Formula	Case	Theory	Remark	Result
cyclo[C(CH3)CH2CH2CH2CH2]* → cyclo[C(CH3)CH2CH2CH2CH]* + H* on Rh(100)	-	RPBE//rev-vdW-DF2	-	barrier height from the adsorbed reactant to the transition state 0.08 eV
CHCHCH* dissociation to C2H2* + CH* on Ni2Al3(10-11)-Al	-	RPBE//rev-vdW-DF2	a much lower path may exist	barrier height from the adsorbed reactant to the transition state 1.53 eV
elementary step Ru(CO)2* → Ru(CO)* + CO* on RuAl(110) with mixed Al/Ru termination	-	optB88-vdW//rev-vdW-DF2	the same calculation in rev-vdW-DF2 missed its lab check	barrier height from the adsorbed reactant to the transition state 0.30 eV
reaction MoO2(acac)2* → MoO(acac)2* + O* on Mo(110) precovered with 9.1 CO per nm²	1.75 nm² cell, acac: acetylacetonate	optB88-vdW//rev-vdW-DF2	the same calculation in rev-vdW-DF2 missed its lab check on clean surfaces' barriers; the barrier may be too high, as the path starts above the reactants' lowest state	barrier height from the adsorbed reactant to the transition state 0.64 eV; transition-state energy relative to the gas-phase reactant -3.30 eV
AlCl2F* → AlCl2* + F* on the Al-terminated NiAl(100) surface	-	optB88-vdW//rev-vdW-DF2	the same calculation in rev-vdW-DF2 missed its lab check	barrier height from the adsorbed reactant to the transition state 0.48 eV; transition-state energy relative to the gas-phase reactant -2.34 eV
reaction Cu(dmap)2* → Cu(dmap)* + dmap* on Al/Cu-terminated η2-CuAl(001) (axes b < c < a)	dmap: 1-dimethylamino-2-propoxide	rev-vdW-DF2	this method missed its lab check; the saddle has no imaginary mode on a rigid slab; it probably has a faster way to split	barrier height from the adsorbed reactant to the transition state 0.60 eV; transition-state energy relative to the gas-phase reactant -4.40 eV
the reaction Co(CO)3(NO)* → Co(CO)3* + NO* on Si-terminated CoSi2(111) precovered with 2.7 N(CH3)2 per nm²	1.12 nm² cell	RPBE//rev-vdW-DF2	DFT didn't follow the whole path; the reactant is unbound in this method, so this means little	barrier height from the adsorbed reactant to the transition state 0.95 eV
Ir(cyclo[CH2CH2CHCHCH2CHCHCH])(MeCp)* → Ir(MeCp)* + cyclo[CH2CH2CHCHCH2CHCHCH]* on Ir(100)	-	optB88-vdW//rev-vdW-DF2	the same calculation in rev-vdW-DF2 missed its lab check; an adsorbate's ring lies on the surface, and has nearly left its metal; close to its periodic image, so may depend on the cell's size; DFT didn't follow the whole path	barrier height from the adsorbed reactant to the transition state 1.04 eV
elementary step BHN(C(CH3)(NCH3))(CH3)* → BH* + Me-amd* on the (10-11) surface of ruthenium	Me-amd: N,N'-dimethylacetamidinate	optB88-vdW//rev-vdW-DF2	the same calculation in rev-vdW-DF2 missed its lab check	barrier height from the adsorbed reactant to the transition state 1.00 eV
CH3CHCH2N(CH3)CH3* → CH3N(CH3)CH2CHCH2* + H* on θ-CuAl2(101) (Al/Cu-terminated)	-	r²SCAN+rVV10//rev-vdW-DF2	the same calculation in rev-vdW-DF2 missed its lab check	barrier height from the adsorbed reactant to the transition state 1.52 eV
reaction CH3C(C)CH3* → CH3C(C)CH2* + H* on Al-terminated D023-ZrAl3(110)	-	optB88-vdW//rev-vdW-DF2	the same calculation in rev-vdW-DF2 missed its lab check	barrier height from the adsorbed reactant to the transition state 1.29 eV
the reaction Ti(C6H6)2* → Ti(cyclo[CCHCHCHCHCH])(C6H6)* + H* on Si-terminated C54-TiSi2(111) precovered with 3.9 N(CH3)2 per nm²	1.82 nm² cell	RPBE//rev-vdW-DF2	the surface itself rearranges; the layer rearranges into a higher form than its reference, and a lower one may exist; the search may have missed a lower arrangement of the layer; the reactant is unbound in this method, so this means little	barrier height from the adsorbed reactant to the transition state 3.56 eV
decomposition of surface-bound Cu(cyclo-CCHCHCHCH) to adsorbed Cu and adsorbed cyclo-CCHCHCHCH on copper (111)	-	RPBE//rev-vdW-DF2	an adsorbate's ring lies on the surface, and has nearly left its metal	barrier height from the adsorbed reactant to the transition state 0.62 eV
reaction HfCp2(NH)Cl* → HfCp2NCl* + H* on Hf/N-terminated HfN(100)	-	optB88-vdW//rev-vdW-DF2	the same calculation in rev-vdW-DF2 missed its lab check; the barrier may be too low, as DFT didn't follow the whole path; the barrier may be far too high, as the path may not begin at the reactant's lowest pose	barrier height from the adsorbed reactant to the transition state 1.64 eV
the reaction CH2CHCHCH2* → CH2CHCHCH* + H* on Si-terminated hexagonal MoSi2(10-11)	-	r²SCAN+rVV10//rev-vdW-DF2	the same calculation in rev-vdW-DF2 missed its lab check	barrier height from the adsorbed reactant to the transition state 0.56 eV; transition-state energy relative to the gas-phase reactant -1.22 eV
dissociation of adsorbed Si3H8 into SiH3SiHSiH3* and H* on Si-terminated TaSi2(10-12) bearing 7.9 CH3O per nm²	1.53 nm² cell	r²SCAN+rVV10//rev-vdW-DF2	the same calculation in rev-vdW-DF2 missed its lab check on clean surfaces' barriers; the surface itself rearranges; the layer rearranges into a lower form than its reference; an adsorbed state may be short-lived; it may split as it lands; the layer has a lower arrangement that the search missed; counts from the reactant's rearranged layer; the top may be too high, as its layer is in a higher form than the reactant's; the search may have missed a lower arrangement of the layer; may include a further rebuilding of the surface; getting through the layer probably has a higher barrier; only an estimate, as no saddle converged; further bonds break past the saddle	barrier height from the adsorbed reactant to the transition state 1.44 eV
SiBrN(CH3)2* → N(CH3)2* + SiBr* on HfSi(210) (Si-term., b < c < a)	-	RPBE//rev-vdW-DF2	-	barrier height from the adsorbed reactant to the transition state 0.76 eV
dissociation of adsorbed SiH3N(CH3)2 into SiH2N(CH3)2* and H* on Si-terminated NbSi2(10-12) bearing 7.8 CH3 per nm²	1.53 nm² cell	optB88-vdW//rev-vdW-DF2	the same calculation in rev-vdW-DF2 missed its lab check on clean surfaces' barriers; the surface itself rearranges; may include a further rebuilding of the surface; getting through the layer probably has a higher barrier	barrier height from the adsorbed reactant to the transition state 0.60 eV; transition-state energy relative to the gas-phase reactant 0.10 eV
bond scission in Mo(NH2)(PF3)3* to give Mo(PF3)3* and NH2* on a β-Mo2N(001) slab terminated by Mo and N atoms	-	r²SCAN+rVV10//rev-vdW-DF2	the same calculation in rev-vdW-DF2 missed its lab check	barrier height from the adsorbed reactant to the transition state 1.03 eV
reaction Si2H6* → 2 SiH3* on Si-terminated Mo3Si(110) precovered with 8.9 Si per nm²	1.35 nm² cell	optB88-vdW//rev-vdW-DF2	the same calculation in rev-vdW-DF2 missed its lab check on clean surfaces' barriers	barrier height from the adsorbed reactant to the transition state 0.90 eV; transition-state energy relative to the separately adsorbed products 1.96 eV; transition-state energy relative to the gas-phase reactant 0.34 eV
the reaction RuCl4* → RuCl3* + Cl* on Ru/Si-terminated CsCl-type RuSi(110) precovered with 6.2 Cl per nm²	0.97 nm² cell	rev-vdW-DF2	this method missed its lab check on clean surfaces' barriers; the surface itself rearranges; the layer rearranges into a higher form than its reference, and a lower one may exist; an adsorbed state may be short-lived; the saddle has no imaginary mode on a rigid slab; the search may have missed a lower arrangement of the layer	barrier height from the adsorbed reactant to the transition state 0.17 eV
reaction Co(tmeda)(C2H4)* → Co(C2H4)* + tmeda* on Co(0001)	tmeda: tetramethylethylenediamine	rev-vdW-DF2	this method missed its lab check; the barrier may be too low, as DFT didn't follow the whole path	barrier height from the adsorbed reactant to the transition state 1.17 eV
the reaction CH3NN* → CH2NN* + H* on Pt(111)	-	optB88-vdW//rev-vdW-DF2	the same calculation in rev-vdW-DF2 missed its lab check	barrier height from the adsorbed reactant to the transition state 1.18 eV
reaction SiH3N(CH3)2* → N(CH3)2* + SiH3* on Ni-terminated δ-Ni2Si(100) (axes b < a < c) precovered with 2.9 CH2CHCH2 per nm²	1.05 nm² cell	RPBE//rev-vdW-DF2	the layer rearranges into a higher form than its reference, and a lower one may exist; it may split as it lands; the barrier may be too high, as the path starts above the reactants' lowest state	barrier height from the adsorbed reactant to the transition state 1.74 eV